unsupported (111) nanosheet comprising 6 cationic layers of orthorhombic Pca21-ZrO2, polar axis c, with 1 × (OH⁻ added on the positive face and H⁺ added on the negative face), doped with 1 Al for Zr and 1 interstitial H per 46 Å² cell, dopants in the outermost cation layer at the polarization's positive face
functional: r2SCAN+rVV10
remark: not checked against measurements; sensitive to the arrangement of H
change in the vacuum level difference across the slab relative to the undoped slab (positively polarised face minus negatively polarised face): 0.27 eV

free-standing wurtzite (P6_3mc) ZnO(0001) slab with 7 cation layers, 2×2 cell, with 2 × (OH⁻ added on the positive face and H⁺ added on the negative face), doped with 1 In for Zn and 1 N for O per 36 Å² cell, dopants in the outermost cation layer at the polarization's negative face
functional: r2SCAN on r2SCAN+rVV10 geometries
remark: not checked against measurements; sensitive to the arrangement of H
change in the vacuum level difference across the slab relative to the undoped slab (positively polarised face minus negatively polarised face): -0.39 eV

unsupported (111) nanosheet comprising 6 cationic layers of orthorhombic Pca21-ZrO2, polarization along c, 1 OH⁻ added on the face P points toward and 1 H⁺ on the face it points away from, 2 Gd replacing Zr with 1 O vacancy per 46 Å² cell, dopants in the first cation layer of the face P points toward
functional: PBEsol on r2SCAN+rVV10 geometries
remark: not checked against measurements; includes a lasting rearrangement of the host; sensitive to the arrangement of H
change in the vacuum level difference across the slab relative to the undoped slab (positively polarised face minus negatively polarised face): -0.79 eV

free-standing Hf0.5Zr0.5O2 slab (parent phase: tetragonal P42/nmc, orientation: (101), cation layers: 6), indexed on a 3.6 × 3.6 × 5.2 Å cell, Hf and Zr in alternate planes, with 2 H2O taken up on each face, doped with 2 Gd for Hf and 1 O vacancy per 45 Å² cell, dopants in the second cation layer at the face with the higher vacuum level before doping
functional: PBEsol on r2SCAN+rVV10 geometries
remark: not checked against measurements; includes a lasting rearrangement of the host; includes a move of the O vacancy to the surface; sensitive to the arrangement of H
change with doping in E_vac(high) − E_vac(low), with high and low denoting the faces as ranked before doping: -1.56 eV

free-standing wurtzite (P6_3mc) AlN(0001) slab with 7 cation layers, 2×2 lateral cell, 3 adsorbed OH⁻ on the positive polar face and 3 H⁺ on the negative one, 1 In on Al sites per 33 Å² in the first cation layer of the negative face
functional: PBEsol on r2SCAN+rVV10 geometries
remark: not checked against measurements; sensitive to the arrangement of H
change in the vacuum level difference across the slab relative to the undoped slab (positively polarised face minus negatively polarised face): 0.01 eV

unsupported (001) nanosheet comprising 6 cationic layers of orthorhombic Pca21-ZrO2, polar axis along c, 1×2 supercell (53 Å²) with 2 OH⁻ adsorbed on the positive surface and 2 H⁺ on the negative surface, 2 Lu substituting for Zr and 1 oxygen vacancy, dopants in the outermost cation layer of the negative polar surface
functional: r2SCAN+rVV10
remark: not checked against measurements; sensitive to the arrangement of H
change in the vacuum level difference across the slab relative to the undoped slab (positively polarised face minus negatively polarised face): -0.82 eV

free-standing Hf0.5Zr0.5O2 slab (parent phase: tetragonal P42/nmc, orientation: (101), cation layers: 6), indexed on a 3.6 × 3.6 × 5.2 Å cell, Hf and Zr in alternate planes, with 2 H2O taken up on each face, doped with 1 Ge for Hf per 45 Å² cell, dopants in the second cation layer at the face with the higher vacuum level before doping
functional: LDA on r2SCAN+rVV10 geometries
remark: not checked against measurements; sensitive to the arrangement of H
change with doping in E_vac(high) − E_vac(low), with high and low denoting the faces as ranked before doping: -0.04 eV

free-standing (-111) slab of monoclinic (P21/c) HfO2 with 6 cation layers, with 2 H2O taken up on each face, doped with 1 Si for Hf per 44 Å² cell, dopants in the outermost cation layer
functional: PBEsol on r2SCAN+rVV10 geometries
remark: not checked against measurements; includes a lasting rearrangement of the host; sensitive to the arrangement of H
Δ(E_vac,near − E_vac,far) on doping (faces near to and far from the dopants): 0.80 eV

unsupported (010) nanosheet comprising 6 cationic layers of orthorhombic Pca21-HfO2, polar axis c, 2×1 cell, bare, doped with 1 La for Hf and 1 interstitial H per 53 Å² cell, dopants in the middle layers
functional: r2SCAN on r2SCAN+rVV10 geometries
remark: not checked against measurements; its sign can depend on which middle layer the dopants took
change with doping in E_vac(high) − E_vac(low), with high and low denoting the faces as ranked before doping: -0.71 eV

free-standing wurtzite (P6_3mc) ZnO(0001) slab with 7 cation layers, p(2×2), +P face capped with 2 OH⁻ and −P face with 2 H⁺, 1 Ca on Zn sites per 36 Å², dopants in the top cation layer of the +P face
functional: LDA on r2SCAN+rVV10 geometries
remark: not checked against measurements; sensitive to the arrangement of H
change in the vacuum level difference across the slab relative to the undoped slab (positively polarised face minus negatively polarised face): 0.40 eV

free-standing ZrO2 slab (parent phase: tetragonal P42/nmc, orientation: (101), cation layers: 6), indexed on a 3.6 × 3.6 × 5.2 Å cell, with 2 H2O taken up on each face, doped with 1 Ge for Zr per 45 Å² cell, dopants in the second cation layer
functional: LDA on r2SCAN+rVV10 geometries
remark: not checked against measurements; sensitive to the arrangement of H
Δ(E_vac,near − E_vac,far) on doping (faces near to and far from the dopants): 0.24 eV

free-standing (-111) slab of monoclinic (P21/c) Hf0.5Zr0.5O2 with 6 cation layers, Hf and Zr in alternate planes, with 2 H2O taken up on each face, doped with 2 Y for Hf and 1 O vacancy per 44 Å² cell, dopants in the second cation layer at the face with the higher vacuum level before doping
functional: LDA on r2SCAN+rVV10 geometries
remark: not checked against measurements; sensitive to the arrangement of H
change with doping in E_vac(high) − E_vac(low), with high and low denoting the faces as ranked before doping: -0.13 eV